hafnium zirconium vanadium oxide (Hf2ZrVO8) [Cmmm, no. 65]
functional: HSEsol
calculated band gap: 2.52 eV